With transition-state theory on HSE06-D3(BJ)//r2SCAN+rVV10, we obtain for the reaction [C4H12NSi]* + Ru(dmbd)(CO)3 → [C4H12NSi]Ru(dmbd)(CO)2* + CO (Ru(dmbd)(CO)3 = tricarbonyl(2,3-dimethylbutadiene)ruthenium) at a full inhibitor layer of bis(dimethylamino)dimethylsilane (bound by SiMe2(NMe2)2 + H* → SiC4H12N* + C2H7N; 0.7 per nm²) on methylated amorphous SiO2 (a model of SiOCH), with 2.8 Si-CH3 and 1.4 OH per nm² (1.45 nm² cell, gas at 10 Pa) (remark: not checked against measurements; an unconfirmed saddle; one patch of a glass that a learned potential made; the slab may have a lower form; with estimated vibrations) an Arrhenius activation energy Ea with the adsorbed state as initial state, T = 250 °C of 1.90 eV, a lg(k/s⁻¹) for the reaction starting from the adsorbed state, 250 °C of -6.4, a log10 of the reverse rate constant in s⁻¹ at 250 °C of 6.5 and a base-10 logarithm of the reactive sticking coefficient, 250 °C of -19.5.